Simulation summary

| Crystal | Symmetry | Functional | Result |
|---|---|---|---|
| tetragonal LaMg₄Ni₂ | P4₂/mnm, no. 136 | DFT (r2SCAN) | bare intraband plasma frequency ħω_p 3.42 eV; lowest principal unscreened plasma frequency 3.08 eV; lowest bulk plasmon energy 11.53 eV; localized surface plasmon resonance quality factor −ε1/ε2 at 633 nm 0.59; solar absorptance of an opaque sample 31 %; daylight transmission at 10 nm thickness 24 % |
| RhCu7 | Fm-3m | DFT (r2SCAN) | bare intraband plasma frequency ħω_p 5.40 eV; localized surface plasmon resonance quality factor −ε1/ε2 at 633 nm 0.67; solar absorptance of an opaque sample 30 %; daylight transmission at 10 nm thickness 22 %; ⟨ε2^inter⟩ (800–2500 nm) 43 |
| monoclinic SrAu₃Al₃ | P2₁/m, no. 11 | DFT (r2SCAN) | bare intraband plasma frequency ħω_p 4.66 eV; lowest principal unscreened plasma frequency 2.84 eV; lowest bulk plasmon energy 10.56 eV; localized surface plasmon resonance quality factor −ε1/ε2 at 633 nm 0.66; solar absorptance of an opaque sample 33 %; daylight transmission at 10 nm thickness 35 % |
| hexagonal Zr₆Ge₂Si | P6̄2m, no. 189 | DFT (r2SCAN) | bare intraband plasma frequency ħω_p 2.74 eV; lowest principal unscreened plasma frequency 1.85 eV; lowest bulk plasmon energy 17.17 eV; localized surface plasmon resonance quality factor −ε1/ε2 at 633 nm 0.17; solar absorptance of an opaque sample 46 %; daylight transmission at 10 nm thickness 29 % |